formula & symmetry & system & theory & remark & result \\
\hline
WSi$_2$ & I4/mmm, #139 & C11b structure, in biaxial tension in (001), equal strains in the plane, free along its normal & DFT-r2SCAN & past the first instability in r2SCAN & effective elastic constant of the slowest sound wave at a biaxial strain of 12% 70.3 GPa \\
WS$_2$ & P6$_3$/mmc, #194 & 2H polytype, in shear on (0001) along [2-1-10], other stresses relaxed & r²SCAN+rVV10 & - & minimum acoustic wave modulus ρv_min² (6.1% shear strain) 2.6 GPa \\
Al$_3$Nb & I4/mmm, #139 & D022 structure, in uniaxial strain normal to (100), lateral lattice held & DFT-r2SCAN & - & minimum eigenvalue of the acoustic tensor at 12% tensile strain 47.3 GPa \\
CoSi$_2$ & Fm-3m, #225 & fluorite-type structure, in shear on (111) along [11-2], other stresses relaxed & DFT-r2SCAN & - & minimum acoustic wave modulus ρv_min² (17.5% shear strain) 15.0 GPa \\
TiAl & P4/mmm & L10 structure, in biaxial tension in (110), equal strains in the plane, free along its normal & DFT-r2SCAN & - & effective elastic constant of the slowest sound wave at a biaxial strain of 4% 30.0 GPa \\
Rh$_2$Si & Pnma, #62 & Co2Si-type structure, axes b < a < c, in shear on (010) along [001], other stresses relaxed & DFT-r2SCAN & - & minimum acoustic wave modulus ρv_min² (21% shear strain) 8.6 GPa \\
V & Im-3m & in tension along [100], other stresses relaxed & DFT-r2SCAN & past the first instability in r2SCAN & minimum eigenvalue of the acoustic tensor at 7.5% tensile strain -5.2 GPa; minimum eigenvalue of the acoustic tensor at 10% tensile strain -15.1 GPa; minimum eigenvalue of the acoustic tensor at 15% tensile strain -38.5 GPa \\
HfS$_2$ & P-3m1, #164 & 1T polytype, in shear on (0001) along [1-100], other stresses relaxed & r²SCAN+rVV10 & the indices depend on the axes' setting, which may be turned 180° about c from the usual one & minimum acoustic wave modulus ρv_min² (7% shear strain) 2.0 GPa \\
Zr & P6$_3$/mmc, #194 & in shear on (0001) along [2-1-10], other stresses relaxed & DFT-r2SCAN & - & minimum acoustic wave modulus ρv_min² (15.8% shear strain) 4.8 GPa \\
AlRh & Pm-3m, #221 & in tension along [110], other stresses relaxed & DFT-r2SCAN & - & minimum eigenvalue of the acoustic tensor at 7.5% tensile strain 0.5 GPa \\
TaAl3 & I4/mmm & D022 structure, in shear on (001) along [010], other stresses relaxed & DFT-r2SCAN & past the first instability in r2SCAN & minimum acoustic wave modulus ρv_min² (24.5% shear strain) 10.2 GPa \\
VAl3 & I4/mmm & D022 structure, in tension along [110], other stresses relaxed & DFT-r2SCAN & - & minimum eigenvalue of the acoustic tensor at 15% tensile strain 32.4 GPa \\
WC & P-6m2, #187 & WC-type structure, in shear on (11-20) along [0001], other stresses relaxed & DFT-r2SCAN & - & minimum acoustic wave modulus ρv_min² (17.5% shear strain) 20.9 GPa \\
Pd & Fm-3m, #225 & in tension along [111], other stresses relaxed & DFT-r2SCAN & a lower, probably false magnetic state was set aside; past the first instability in r2SCAN & minimum eigenvalue of the acoustic tensor at 10% tensile strain -5.1 GPa; minimum eigenvalue of the acoustic tensor at 15% tensile strain -14.5 GPa; minimum eigenvalue of the acoustic tensor at 22.5% tensile strain -22.2 GPa \\
GaSb & F-43m, #216 & in shear on (001) along [100], other stresses relaxed & DFT-r2SCAN & - & minimum acoustic wave modulus ρv_min² (24.5% shear strain) 0.1 GPa \\
Al$_3$Zr & I4/mmm, #139 & D023 structure, in shear on (010) along [100], other stresses relaxed & DFT-r2SCAN & - & minimum acoustic wave modulus ρv_min² (24.5% shear strain) 10.3 GPa \\
ScAl$_3$ & Pm-3m, #221 & L12 structure, under a constant hydrostatic tension of 2 GPa, in tension along [111], other stresses relaxed, stress and strain counted from the hydrostatic state & DFT-r2SCAN & - & minimum eigenvalue of the acoustic tensor at 15% tensile strain 10.9 GPa \\
HfSi$_2$ & Cmcm, #63 & C49 structure, axes c < a < b, in shear on (010) along [001], other stresses relaxed & DFT-r2SCAN & - & minimum acoustic wave modulus ρv_min² (17.5% shear strain) 0.6 GPa \\
BAs & F-43m, #216 & in uniaxial strain normal to (111), lateral lattice held & DFT-r2SCAN & - & minimum eigenvalue of the acoustic tensor at 12% tensile strain 70.3 GPa \\
Al$_3$Ni$_2$ & P-3m1, #164 & D513 structure, in shear on (11-20) along [0001], other stresses relaxed & DFT-r2SCAN & the indices depend on the axes' setting, which may be turned 180° about c from the usual one & minimum acoustic wave modulus ρv_min² (17.5% shear strain) 33.7 GPa \\
Co & P6$_3$/mmc, #194 & in biaxial tension in (10-10), equal strains in the plane, free along its normal & DFT-PBEsol & past the first instability in PBEsol & effective elastic constant of the slowest sound wave at a biaxial strain of 8% 14.6 GPa; effective elastic constant of the slowest sound wave at a biaxial strain of 10% -10.8 GPa \\